Simulation summary

compound & space group & system & functional & remark & ⁷⁵As A-tensor principal value closest to zero [MHz] & arsenic-75 hyperfine tensor eigenvalue with the middle absolute value [MHz] & ⁷⁵As A-tensor principal value A$_{3}$ (ordered by increasing magnitude) [MHz] \\
\hline
zinc-blende GaAs & F$\bar{4}$3m, cubic & Si-on-Ga substitution complexed with a vacancy on the Ga sublattice, charge -1, spin 1/2, about C1 symmetry, nucleus: As with 4 Ga at 2.46 to 2.50 Å, 4.08 Å from the atom with the most spin & HSE06 hybrid DFT & the isotropic part lacks core polarization; in a test radical the isotropic part was over 25% off the all-electron value & 4.62 & 5.75 & 60.1 \\